Computed values

We ran PBE force theorem, mean field on intermetallic Y2Co15Al2 (R-3m, rhombohedral) (transition: Curie) and found that its mean-field Curie temperature from the magnetic force theorem is 1143 K.